Computed values

| formula | symmetry | case | method | result |
|---|---|---|---|---|
| monoclinic LiHoP₄O₁₂ | C2/c | at 600 K | r²SCAN | wavenumber below which vibrational modes carry 50% of the heat current 57 cm^-1; wavenumber below which vibrational modes carry 90% of the heat current 534 cm^-1 |
| Li2TaNbO6 | R3 | - | r²SCAN | thermal pressure coefficient along the a axis at room temperature 4.6 MPa/K; ∂Pb/∂T at constant strain at room temperature 4.6 MPa/K; ∂Pc/∂T at constant strain at room temperature 3.4 MPa/K |